Computed values

gas-phase DEA reaction GeH₂(OH) + e⁻ → GeH(OH) + H⁻; ωB97M-V//ωB97X-D3(BJ) (remark: not checked against measurements); thermodynamic energy threshold E_thr at 0 K: 0.97 eV
isolated W adatom on one Pd layer pseudomorphic with Ru(0001); transition-state theory on r2SCAN+rVV10 (remark: not checked against measurements; functionals disagree on its spin; the added element's arrangement is assumed; only a scale, as the barrier is under 3 kT); single-path hopping rate in the most favourable direction at 400 °C: 1.2e+11 s⁻¹
amorphous gallium zinc oxide (Ga:Zn = 1:5 in atomic ratio) with interstitial hydrogen, 150-atom supercell, sample 7, EF at the CBM, referenced to ½H₂; HISS (remark: a learned potential made the glass; not checked against measurements); site-minimum formation energy, charge +1: -0.76 eV; defect formation energy at the lowest-energy site (q = -1, only the hydride counted for q = -1): -0.16 eV
monoclinic hafnia, H–O defect pair (Hᵢ–Oᵢ), charge +1, at a 3-fold site of O, C1 symmetry, local vibrational mode: the 3rd highest of 4, mainly a stretch of O-O; PBEsol at r2SCAN's lattice (remark: its lab check passed, but had no case like this); harmonic vibrational wavenumber: 874 1/cm
amorphous SiO2 with 4.1 OH per nm², WF6 adsorbed on a full inhibitor layer of (dimethylamino)trimethylsilane (bound by SiMe3(NMe2) + H* → SiC3H9* + C2H7N; 2.8 per nm²), 1.45 nm² cell, gas at 10 Pa; transition-state theory on optB88-vdW//r2SCAN+rVV10 (remark: not checked against measurements; one patch of a glass that a learned potential made; the slab has a lower form; with estimated vibrations); common logarithm of the fraction of sites occupied by the intact molecule at equilibrium at 400 °C, disregarding reactions: -9.3
β-silicon nitride, C–C defect pair (CN–CSi), charge +2, C1 but nearly Cs symmetry, local vibrational mode: the 2nd highest of 3; r2SCAN; harmonic vibrational wavenumber: 1286 1/cm; harmonic wavenumber for ¹²C → ¹³C isotopic substitution at both C sites of the defect: 1256 1/cm
tetragonal P4mm BaTiO₃(001) ferroelectric capacitor with Pd(001) electrodes under short-circuit boundary conditions, 17 cation planes thick, ending in TiO2, fcc Pd strained to fit the film, abrupt single-domain model, planes counted from the interface that the polarization points away from; r2SCAN+rVV10 (remark: not checked against measurements); out-of-plane polar shift between the cation and anion sublattices at cation layer 13: 0.10 angstrom; out-of-plane polar shift between the cation and anion sublattices at cation layer 14: 0.08 angstrom; out-of-plane polar shift between the cation and anion sublattices at cation layer 15: 0.09 angstrom; out-of-plane polar shift between the cation and anion sublattices at cation layer 16: 0.08 angstrom; out-of-plane polar shift between the cation and anion sublattices at cation layer 17: 0.09 angstrom
As substituting for one Mo atom at a depth of 2.4 Å in Si-terminated Mo₃Si(110); r2SCAN+rVV10 on rescaled rev-vdW-DF2 geometries (remark: the same calculation in rev-vdW-DF2 missed its lab check on pure metals); formation energy of substitutional As at the Mo site relative to AsH₃(g) − 3/2 H₂(g) and Mo(s): 1.42 eV; segregation energy relative to the equivalent site 4.1 Å below the surface (negative if this site is favored): 0.10 eV
monoclinic zirconium dioxide, Ge–N defect pair (GeZr–NO), charge -1, on the O site with 4 Zr at 2.15 to 2.27 Å, atom: Ge with 3 O at 1.81 to 1.91 Å and 1 N at 1.87 Å, part of the defect; r2SCAN ΔSCF (remark: such values missed their lab check); Ge 2p core-level shift with respect to Ge_Zr in the 0 charge state: -0.45 eV; Ge 2p BE shift due to initial-state effects, relative to the Ge-on-Zr defect at q = 0: -0.30 eV; core-hole screening contribution to the Ge 2p binding-energy shift with respect to substitutional Ge_Zr with charge 0: -0.15 eV
an isolated pair of neutral Rh and Sb atoms, lowest electronic state found, relative to the separate atoms; scalar-relativistic LDA (remark: not checked against measurements); interaction potential at an internuclear distance of 0.35 Å: 8760.2 eV; interaction potential at an internuclear distance of 0.4 Å: 6033.9 eV; interaction potential at an internuclear distance of 0.45 Å: 4352.9 eV; interaction potential at an internuclear distance of 0.5 Å: 3238.6 eV; interaction potential at an internuclear distance of 0.6 Å: 1843.9 eV; interaction potential at an internuclear distance of 0.7 Å: 1054.2 eV
Si(100)-(2×1) with H-Si-Si-H surface dimers (one H per dimer atom), reaction HfI4 → HfI3* + I* (opening one of the surface's Si-Si bonds), simulation cell cross-section 1.18 nm²; rev-vdW-DF2//r2SCAN+rVV10 (remark: r2SCAN+rVV10 missed its lab check on barriers; a lower path may exist); surface reaction barrier starting from the adsorbed state: 2.19 eV; apparent activation energy relative to the separated reactants: 1.72 eV
zincblende indium phosphide (space group #216), substitutional H on the P site (HP), uncharged, H shifted off its lattice site, akin to an interstitial next to a vacancy, 1E20 defects per cm³; PBEsol (partly with r2SCAN force constants) + T-matrix and Boltzmann transport (remark: the same calculation in r2SCAN missed its lab check); relative reduction in κph (300 K): 70 %; increase in thermal resistivity at room temperature: 46 m K/kW
HBr_ads + O_ads -> OH_ads + Br_ads on t-MoSi₂(112) (Si-terminated); harmonic transition-state theory on rev-vdW-DF2 (remark: this method missed its lab check on barriers; the surface itself rearranges); log10 of the forward reaction rate per site in s⁻¹ at unit coverages and 200 °C: 12.4; log10 of the forward reaction rate per site in s⁻¹ at unit coverages and 300 °C: 12.3; log10 of the forward reaction rate per site in s⁻¹ at unit coverages and 400 °C: 12.2; log10 of the reverse rate coefficient in s⁻¹ per surface site at 300 °C, for unit coverages of the reacting species: -1.6
gas-phase dissociative electron attachment e⁻ + ZrCpH → ZrCp + H⁻; PBE0-D3(BJ)//ωB97X-D3(BJ) (remark: not checked against measurements; a ground state's spin is unsure); thermodynamic energy threshold E_thr at 0 K: 2.41 eV
organosilicate glass (SiCOH) with two methyl groups to three Si (modelled as Si27C18O45H54), reaction Si-O + HCl → Si-Cl + H-O of one molecule with one Si-O bond, at one 1.65 Å bond picked for a low transition state, with the attacked Si bonded to 3 O and 1 C, and the leaving O to 2 Si at an angle of 127° to the bond; r2SCAN+rVV10 (remark: not checked against measurements; the glass is a bond-switching model); pre-reaction complex (PRC) formation energy from the free gas molecule and the empty glass host: -0.24 eV
In-doped wurtzite AlN with In on 25% of cation sites, zero stress, one Al₃₆In₁₂N₄₈ special quasirandom structure (SQS), single-domain; r2SCAN+rVV10; electronic (clamped-ion) part of the piezoelectric coefficient e33: -0.55 C/m2; relaxed-ion minus clamped-ion piezoelectric constant e33: 1.91 C/m2; elastic stiffness coefficient C33, clamped-ion contribution: 435 GPa